First-principles data

Hf5MnFe4 (space group P4/mmm) by r²SCAN => density of states at the Fermi level 0.55 per eV per atom
orthorhombic BaRhAs2 (space group Cmcm) by r²SCAN => density of states at the Fermi level 0.45 per eV per atom
La3GaSb (space group P21/m) by r2SCAN+rVV10 => density of states at the Fermi level 0.45 per eV per atom
hexagonal Ta5Al3B (space group P6_3/mcm) by r²SCAN => density of states at the Fermi level 0.24 per eV per atom
orthorhombic LaPdCd2 (space group Cmcm) by r²SCAN => density of states at the Fermi level 0.41 per eV per atom
ScPd3Ga3 (space group R-3) by r²SCAN => density of states at the Fermi level 0.28 per eV per atom
cubic LuIn3 (space group Pm-3m) by r²SCAN => density of states at the Fermi level 0.48 per eV per atom
orthorhombic Ca3ZnAl4 (space group Pmmn) by r²SCAN => density of states at the Fermi level 0.23 per eV per atom
Rh2HfSi (space group Cmcm) by r²SCAN => density of states at the Fermi level 0.53 per eV per atom
hexagonal CaFe6As4 (space group P-6m2) by r²SCAN => density of states at the Fermi level 0.48 per eV per atom
NiCo8S8 pentlandite by r²SCAN => density of states at the Fermi level 0.40 per eV per atom
orthorhombic ZnMnHfS4 (space group Imma) by r²SCAN => density of states at the Fermi level 0.040 per eV per atom